Calculated properties

In2N5Sc2Y (Imm2) by LDA (remark: doubtful: it includes the strain energy of another functional's geometry) → Sc3In2N5–Y3In2N5 mixing energy (Immm endmembers as reference) 18.01 meV per atom
Y2ScIn2N5 (Immm) by PBE → Sc3In2N5–Y3In2N5 mixing energy (Immm endmembers as reference) 15.33 meV per atom